Simulation summary

Crystal, Space group, Case, Functional, Remark, Lowest optical phonon frequency at Γ (imaginary shown as negative) [1/cm]
cinnabar-type mercuric selenide, P3221, "+3% (11-20) biaxial strain, out-of-plane dimension fixed", r2SCAN+D3(BJ), -, 28.83
Cu5InTe, P4/mmm, -, HSE06, -, 73.08
CsMg4PAs2, P4/mmm, at p = 1.5 GPa, LDA, -, 57.11
Ni3Pb, P63/mmc, -, PBEsol, -, 80.58
BaAgN2, P4/mmm, -, SevenNet-l3i5 (machine-learned potential), -, 65.70
Ag2CdGeS2Te2, Fmm2, -, r²SCAN, -, 21.03
VMo5, Cmmm, -, PBEsol, -, 175.6
Ta2NiAl3, R-3m, -, EAM (force field), doubtful: it relaxed to a cell whose proportions differ from the given one's by over 8%, -49.16